Computed values

At the HISS level, GaMn$_{3}$Hf$_{2}$ (R$\bar{3}$m, #166) shows an elastic constant C33 of 240.6 GPa, an elastic constant C44 of 90.84 GPa, a Poisson's ratio (Hill average) of 0.288, a longitudinal speed of sound in a polycrystal of 4.885 km/s, a transverse speed of sound in a polycrystal of 2.665 km/s and an elastic Debye temperature of 362.0 K.
At the PET-OMAD-S (machine-learned potential) level, TiRu6P4 (P-6m2) (remark: without LO-TO splitting) shows a highest zone-center phonon of 487 cm⁻¹.
According to DFT-PBEsol, Ti5Cu3 (Im-3m) has a bulk modulus of 136 GPa.
According to DFT-PBEsol, TiZr$_{2}$HfO$_{8}$ (P$\bar{4}$2m, #111) (-1% (100) biaxial strain) has a lowest optical phonon at the zone centre (negative if imaginary) of 117.4 cm⁻¹, a mean electronic relative permittivity of 5.755 and a long-wavelength refractive index (mean over directions) of 2.399.
At the SevenNet-l3i5 (machine-learned potential) level, Ga$_{2}$Zn$_{2}$Y (I4/mmm, #139) shows a shear modulus (Hill average) of 8.45 GPa, a Young's modulus (Hill average) of 24.49 GPa, an elastic constant C11 of 97.66 GPa, an elastic constant C12 of 74.29 GPa, an elastic constant C13 of 69.61 GPa and an elastic constant C33 of 104.5 GPa.
According to DFT-PBEsol, IrPbKH$_{6}$ (P3m1, #156) (remark: doubtful) has a hole mass (harmonic mean over directions) of 1.321 m_e.
According to DFT-PBEsol, Li$_{3}$FrS$_{2}$ (P$\bar{3}$m1, #164) has a hole mass (harmonic mean over directions) of 2.463 m_e, a shear modulus (Hill average) of 4.10 GPa, a Young's modulus (Hill average) of 10.58 GPa, an elastic constant C11 of 15.63 GPa and an elastic constant C12 of 7.62 GPa.
At the DFT-PBEsol level, AgLi$_{2}$AsS$_{4}$ (I$\bar{4}$2m, #121) shows a bulk modulus of 41 GPa.
At the HSEsol level, Sb$_{2}$GaN$_{2}$As (P3m1, #156) shows an elastic constant C33 of 147.3 GPa, an elastic constant C44 of 47.55 GPa, a Poisson's ratio (Hill average) of 0.359, a longitudinal speed of sound in a polycrystal of 4.453 km/s, a transverse speed of sound in a polycrystal of 2.089 km/s and an elastic Debye temperature of 266.3 K.
According to DFT (r2SCAN), In$_{4}$Sc$_{3}$Lu (I4/mmm, #139) has a formation energy of -0.53 eV per atom.
At the PET-MAD-S 1.6 (machine-learned potential) level, MgFr$_{2}$Te$_{2}$ (Ibam, #72) shows a lowest optical phonon at the zone centre (negative if imaginary) of 29.22 cm⁻¹.
According to DFT-PBEsol, Al$_{2}$Pt$_{3}$La (P6/mmm, #191) has a density of states within about 0.2 eV of the Fermi level of 0.344 states/eV per atom, a Drude plasma energy (mean over directions) of 5.571 eV, a Drude plasma energy (in the basal plane) of 3.656 eV, a Drude plasma energy (along c) of 8.147 eV, a resistivity times mean free path, ρλ (mean over directions) of 13.04 10⁻¹⁶ Ω m² and a resistivity times mean free path, ρλ (in the basal plane) of 26.03 10⁻¹⁶ Ω m².